Simulation summary

Q: What does r2SCAN+rVV10 give for the band of the symmetric Si-H stretch of SiH3 bonded to Ge (one mode per cell) at the reacting site after the step SiH4(g) → SiH3* + H* (at the two atoms of one dimer (bare Ge and bare Ge)) on otherwise H-covered Si(001)-2×1 (2.4 nm² cell) (remark: the product may have lower forms)?
A: The harmonic wavenumber is 2203 cm^-1, the Morse-corrected vibrational frequency is 2125 cm^-1 and the harmonic freq. (deuterated, H → D) is 1566 cm^-1.

Q: What does PBEsol give for the band of the antisymmetric C-H stretch of CH3 bonded to N (the lower in wavenumber of 2 such; 3 modes per cell) at the reacting site before the step O-H* + O-Hf(NEtMe)3* → (O)2Hf(NEtMe)2* + HNEtMe (earlier: Hf(NEtMe)4 binds at O-H and loses NEtMe as HNEtMe) on amorphous SiO₂ with a surface OH density of 4.1 nm⁻² (cell covering 1.5 square nanometres) (remark: such values missed their lab check in r2SCAN+rVV10; one small patch, and a learned potential made the glass)?
A: The intensity-weighted average harmonic wavenumber is 2933 cm^-1.